DFT results

| crystal | space group | system | functional | remark | result |
|---|---|---|---|---|---|
| Ca1 O6 Sc2 Ti1 | R3, no. 146 | titanium-site vacancy | HSE06 hybrid DFT | - | (3−/4−) defect level above the top of the valence band 2.04 eV; (3−/4−) defect level below the bottom of the conduction band 3.16 eV |
| Sr2SnS4 | Ama2 | Sn vacancy | r²SCAN+rVV10 with HSE06 band edges | further charges may be stable | (2−/3−) defect level above the top of the valence band 2.55 eV; (2−/3−) defect level below the bottom of the conduction band 1.06 eV; (3−/4−) defect level above the top of the valence band 2.71 eV; (3−/4−) defect level below the bottom of the conduction band 0.90 eV |
| hexagonal BN | - | boron-site vacancy | r2SCAN meta-GGA | v_B can rearrange into a lower defect | (0/−) defect level above the top of the valence band 1.06 eV; (−/2−) defect level above the top of the valence band 3.41 eV |
| Bi12TiO20 | I23 | N on O's site, site 8c at 0.19 0.19 0.19 | r²SCAN with HSE06 band edges | - | (3+/2+) defect level above the top of the valence band 1.23 eV; (3+/2+) defect level below the bottom of the conduction band 2.30 eV |
| polar orthorhombic ZrO2 | - | interstitial phosphorus | r²SCAN with HSE06 band edges | - | (−/3−) defect level above the top of the valence band 4.06 eV; (−/3−) defect level below the bottom of the conduction band 1.43 eV |
| Mg2InSbN4 | Pmn21 | Zn on In's site | HSE06 hybrid DFT | - | (2+/0) defect level above the top of the valence band 0.30 eV; (2+/0) defect level below the bottom of the conduction band 1.94 eV; (0/−) defect level above the top of the valence band 0.66 eV; (0/−) defect level below the bottom of the conduction band 1.58 eV |
| WO2Cl2 | Pmc21 | Cl on O's site, site 2a at 0 0.49 0.48 | r²SCAN+rVV10 with HSE06 band edges | further charges may be stable | (+/0) defect level above the top of the valence band 2.31 eV; (+/0) defect level below the bottom of the conduction band 0.89 eV |
| P10 Si7 Sr1 | P1, no. 1 | interstitial hydrogen | r²SCAN with HSE06 band edges | - | (+/0) defect level above the top of the valence band 1.34 eV; (+/0) defect level below the bottom of the conduction band 0.02 eV |
| Ba2 S4 Ti1 | P21/m, no. 11 | titanium-site vacancy | r²SCAN+rVV10 with HSE06 band edges | - | (2+/0) defect level above the top of the valence band 1.29 eV; (2+/0) defect level below the bottom of the conduction band 2.01 eV; (0/2−) defect level above the top of the valence band 1.92 eV; (0/2−) defect level below the bottom of the conduction band 1.38 eV; (2−/4−) defect level above the top of the valence band 3.08 eV; (2−/4−) defect level below the bottom of the conduction band 0.23 eV |
| Bi2TeS2 | R3m | S on Bi's site, site 3a at 0 0 0 | r²SCAN+rVV10 with HSE06 band edges | - | (+/0) defect level above the top of the valence band 0.70 eV; (+/0) defect level below the bottom of the conduction band 0.46 eV; (0/−) defect level above the top of the valence band 0.71 eV; (0/−) defect level below the bottom of the conduction band 0.45 eV |
| SrLaGa3O7 | Cmm2 | La on Sr's site | DD-RSH-CAM | - | (+/−) defect level above the top of the valence band 6.31 eV; (+/−) defect level below the bottom of the conduction band 0.47 eV |
| Al2 As2 Ga2 O9 | Pbam, no. 55 | oxygen-site vacancy, Wyckoff position 2c at (0, 0.5, 0) | r²SCAN with HSE06 band edges | - | (0/−) defect level above the top of the valence band 4.32 eV; (0/−) defect level below the bottom of the conduction band 0.68 eV; (−/2−) defect level above the top of the valence band 4.49 eV; (−/2−) defect level below the bottom of the conduction band 0.51 eV |
| N3 Sc1 W1 | P21/m, no. 11 | oxygen dopant on a nitrogen site, Wyckoff 2e, x = 0.21, y = 0.25, z = 0.61 | r²SCAN with HSE06 band edges | - | (+/0) defect level above the top of the valence band 2.17 eV; (+/0) defect level below the bottom of the conduction band 0.41 eV |
| CuPdSbS3 | P212121 | N on S's site, site 4a at 0.22 0.13 0.91 | r²SCAN with HSE06 band edges | - | (0/−) defect level above the top of the valence band 0.03 eV; (0/−) defect level below the bottom of the conduction band 1.32 eV |
| wurtzite-derived CdGeN2 | - | interstitial hydrogen | DD-RSH-CAM | - | (+/0) defect level above the top of the valence band 2.51 eV; (+/0) defect level below the bottom of the conduction band 0.02 eV |
| beta-Ga2O3 | - | defect pair of a zirconium dopant on a gallium site and a germanium dopant on a gallium site | PBE0 | at or just beyond a band edge in HSE06 | (2+/0) defect level above the top of the valence band 4.58 eV; (2+/0) defect level below the bottom of the conduction band 0.32 eV |
| Zn8TeSe7 | F-43m | Se on Zn's site, site 16e at 0.13 0.13 0.13 | r²SCAN with HSE06 band edges | - | (−/2−) defect level above the top of the valence band 1.73 eV; (−/2−) defect level below the bottom of the conduction band 0.39 eV |
| wolframite-type InVO4 | P2/c | In vacancy | r²SCAN with HSE06 band edges | - | (3+/2+) defect level above the top of the valence band 0.25 eV; (3+/2+) defect level below the bottom of the conduction band 2.78 eV; (2+/+) defect level above the top of the valence band 1.24 eV; (2+/+) defect level below the bottom of the conduction band 1.80 eV; (+/3−) defect level above the top of the valence band 1.45 eV; (+/3−) defect level below the bottom of the conduction band 1.58 eV |
| Ba1 Cu2 F2 Se2 Sr1 | P4mm, no. 99 | oxygen dopant on a fluorine site | DD-RSH-CAM | - | (0/−) defect level above the top of the valence band 0.10 eV; (0/−) defect level below the bottom of the conduction band 3.35 eV |
| Li3 Nb1 O4 | P2/c, no. 13 | titanium dopant on a niobium site | HSE06 hybrid DFT | further charges may be stable | (+/−) defect level above the top of the valence band 1.25 eV; (+/−) defect level below the bottom of the conduction band 4.23 eV |
| Ge1 O5 Pb3 | P21, no. 4 | aluminum dopant on a germanium site | r²SCAN with HSE06 band edges | further charges may be stable | (0/−) defect level above the top of the valence band 0.63 eV; (0/−) defect level below the bottom of the conduction band 2.67 eV |
| Ge1 O5 Sr3 | P4/ncc, no. 130 | strontium-site vacancy, 8f site at (0.06, 0.94, 0.25) | r²SCAN with HSE06 band edges | - | (0/−) defect level above the top of the valence band 0.13 eV; (0/−) defect level below the bottom of the conduction band 4.50 eV; (−/2−) defect level above the top of the valence band 1.31 eV; (−/2−) defect level below the bottom of the conduction band 3.31 eV |
| monoclinic HfO2 | - | defect pair of interstitial hydrogen and a niobium dopant on a hafnium site | HSE06 hybrid DFT | - | (−/2−) defect level above the top of the valence band 5.00 eV; (−/2−) defect level below the bottom of the conduction band 0.69 eV |
| CuAu-I ordered In0.5Ga0.5As | P-4m2, no. 115 | defect pair of interstitial hydrogen and a tin dopant on an indium site, ordered alloy | HSE06 hybrid DFT | - | (2+/0) defect level above the top of the valence band 0.50 eV; (2+/0) defect level below the bottom of the conduction band 0.13 eV |